First-principles data

crystal  case  method  remark  ¹⁷O C_Q [MHz]
amorphous mixed oxide of indium, gallium and zinc in the atomic proportions 1:1:2  O atom (bonded to 2 In and 2 Zn; 3.58 Å from the defect) at interstitial H (charge -1; as a hydroxyl; nearest metals Zn at 2.6 Å, Zn at 2.6 Å, Ga at 2.6 Å, Ga at 2.6 Å and In at 2.9 Å)  HSE06 on r2SCAN geometries  such values missed their lab check; a learned potential made the glass; metals trap two of the electrons, and in HSE06 such forms are almost never as stable as charge +1; includes a lasting rearrangement of the glass  4.21
low-density a-InGaZnO4 (ρ = 4.75 g/cm³)  O atom (bonded to 1 In, 1 Ga and 1 Zn; 3.81 Å from the defect) at interstitial H (charge -1; as a hydroxyl; nearest metals Ga at 2.4 Å, Zn at 2.7 Å, In at 2.7 Å, In at 2.9 Å and Ga at 2.9 Å)  LAK on r2SCAN geometries  such values missed their lab check; a learned potential made the glass; it may ionize in a larger cell; metals trap two of the electrons, and in HSE06 such forms are almost never as stable as charge +1  4.84